Calculated properties

Formula & Space group & Case & Theory & Remark & Result & measured \\
\hline
monoclinic AlGaSe$_3$ & Cc & - & DFT (r2SCAN) & - & formation energy per atom -0.9 eV atom⁻¹ & - \\
MgSiO3 & Pbcn & (110) surface & DFT (r2SCAN) & - & ionization potential 7.4 eV & - \\
trigonal In$_2$Pt$_2$Sc & P$\bar{3}$m1 & - & DFT (r2SCAN) & - & cell volume per atom 20 A^3/atom & - \\
cubic MgPm & Pm$\bar{3}$m & - & DFT (r2SCAN) & - & cell volume per atom 29 A^3/atom & - \\
orthorhombic Cd$_5$Li$_2$O$_5$ & Amm2 & temperature: 300, mass of: O, mass: 26.0 & Boltzmann equation in r2SCAN, with O's mass set to 26 & without scattering by electrons; metallic, and in good metals electrons carry most of the heat; the lattice part leaves out scattering by electrons, so may be too high & phonon thermal conductivity along the b axis at T = 300 K from r²SCAN Boltzmann transport calculations with the mass of one atomic species modified 3.82 W/mK; r²SCAN Boltzmann transport lattice thermal conductivity κ$_{lat}$ along c at 300 K with an artificial mass for one element 1.59 W/mK & - \\
rhombohedral Bi$_2$FeNaO$_6$ & R3 & temperature: 300 & hybrid DFT (HSE06) & without scattering by spins & κ$_L$ along the highest-κ$_L$ direction (BTE, HSE06, 300 K) 2.74 W/mK; mean phonon thermal conductivity κ$_{ph}$ at 300 K for isotopically pure material (Boltzmann transport, HSE06) 2.67 W/mK; lattice contribution to the a-axis thermal conductivity at 300 K (HSE06 + BTE) 2.74 W/mK; κ$_L$ along b at 300 K (BTE, HSE06) 2.74 W/mK; κ$_L$,c (300 K, BTE, HSE06) 2.52 W/mK & - \\
L21 Cu$_2$InTi & - & - & r2SCAN, with independent particles & - & k$_{film}$(365 nm) 2.01; n$_{film}$(365 nm) 3.83 & - \\
rock salt magnesium oxide & - & wavelength: 355, thickness: 2000, diameter: 80, bias: 5, gap: G0W0, bands: semilocal & a photodiode's simulation (drift-diffusion, with G0W0's gap and AMSET on r2SCAN's bands) & - & quantum efficiency η at λ = 355 nm 0.00 %; product of 3 dB bandwidth and QE 0.00 GHz & - \\
cubic LaO$_{12}$Ta$_4$ & Im$\bar{3}$m & - & r2SCAN, from the Fermi surface & - & mean intraband plasma frequency 0.54 eV & - \\
Mg3MnTe4 & I-42m & - & derived from displacements and Berry phases for the dielectric response (r2SCAN) & - & ω$_{min}$ of the polar optical modes 179 cm-1 & - \\
bcc vanadium & - & - & DFT-PBEsol & - & resistivity ρ at 300 K 22 micro-ohm cm & resistivity = 19.6 μΩ cm (bcc, 293 K) \\
orthorhombic Ca$_2$FP & Pmmn & - & hybrid DFT (HSE06) & - & lattice contribution to the a-axis thermal conductivity at 300 K (HSE06 + BTE) 5.62 W/mK; κ$_L$ along b at 300 K (BTE, HSE06) 7.04 W/mK; κ$_L$,c (300 K, BTE, HSE06) 4.88 W/mK; HSE06 BTE mean free path Λ$_{50}$ at 50% thermal conductivity accumulation at 300 K 14.6 nm; mean phonon thermal conductivity κ$_{ph}$ at 300 K for isotopically pure material (Boltzmann transport, HSE06) 5.91 W/mK; Γ$_{4ph}$/Γ$_{total}$ of heat-carrying modes (300 K, BTE, HSE06) 12.7 % & - \\
monoclinic CoLa$_3$Zn & C2/m & - & r2SCAN+rVV10 & - & net magnetization 0.0 μB/atom & - \\
trigonal Ba$_2$F$_2$Te & P$\bar{3}$m1 & - & DFT (r2SCAN) & - & G-modulus 21 GPa; E-modulus 53 GPa & - \\
tetragonal InRbTe$_2$ & I4/mcm & - & r2SCAN+rVV10 & - & formation energy per atom -0.9 eV atom⁻¹ & - \\
monoclinic O$_{10}$Sc$_2$Se$_3$ & P2$_1$/c & - & r2SCANh & - & static k value 9 & - \\
trigonal AlGeO$_3$ & P$\bar{3}$1m & - & r2SCAN with the gap of HSE06, with independent particles & - & k$_{film}$(633 nm) 0.00; n$_{film}$(633 nm) 1.80 & - \\
Ag₂AsRbS₄ & I222, no. 23 & - & hybrid DFT (HSE06) & - & theoretical minimum direct energy gap 2.12 eV; theoretical band gap with SOC 1.97 eV; ρ 3.98 g/cm^3; formation energy with respect to competing phases -10 meV/atom & - \\
orthorhombic Ni$_3$Se$_8$Ta$_2$ & Pbam & - & AMSET without the carriers' screening of phonons (r2SCAN's bands fitted to HSE06's, with spin-orbit coupling) & - & fraction of hole scattering due to polar phonons in the pure crystal at 300 K 90 %; AMSET p-type PF_best/PF_worst at 300 K and the optimal doping for the best axis 1.5; AMSET best-axis power factor S²σ at optimal hole doping at 300 K 28.7 μW/(cm K²); σ (p = 10¹⁹ cm⁻³, 300 K, AMSET) 87 S/cm; AMSET carrier mobility at a p-type doping level of 10¹⁹ cm⁻³ and T = 300 K 54 cm²/(V s) & - \\
monoclinic Mg$_2$Na$_3$O$_6$Sb & C2/m & - & r2SCAN+rVV10 & - & B$_0$ 110 GPa & - \\
FeAsTe & P21/c & - & AMSET without the carriers' screening of phonons (r2SCAN's bands fitted to HSE06's, with spin-orbit coupling) & - & electron mobility at 600 K (AMSET) 16 cm²/(V s); AMSET-calculated power factor (PF) at 600 K, maximised over electron concentration 81.5 μW/(cm K²); S (AMSET, n$_e$ = 10¹⁹ cm⁻³, T = 600 K) -587 μV K⁻¹; maximum n-type thermoelectric figure of merit at 600 K for an assumed κ$_L$ 2.01; μ$_e$ (AMSET, 600 K, second-best axis) 15 cm²/(V s); polar optical phonon scattering rate of electrons in the pure crystal at 600 K 61.2 per ps & - \\
Zr2Cd & I4/mmm & - & DFT (r2SCAN) & - & cell volume per atom 22 A^3/atom & - \\
orthorhombic Ba$_2$Sb$_2$Zn & Ibam & - & strained cells' stresses (r2SCAN+rVV10) & - & longitudinal elastic modulus (AMSET input) 63 GPa & - \\
trigonal K$_2$O$_8$RbTbV$_2$ & P$\bar{3}$m1 & - & hybrid DFT (HSE06) & 4f levels left out & theoretical minimum direct energy gap 5.09 eV & - \\